YAlTeO6 (P-31c, #163) (at a temperature of 300 K) was studied in r2SCAN meta-GGA, where its frequency at 50% cumulative lattice thermal conductivity for 100 nm grains equals 103 1/cm and its frequency at 90% cumulative lattice thermal conductivity for 100 nm grains equals 260 1/cm.